Simulation summary

monoclinic Cd₄Se₃O in Cm; MACE-MPA-0 (machine-learned potential); formation energy: -0.69 eV/atom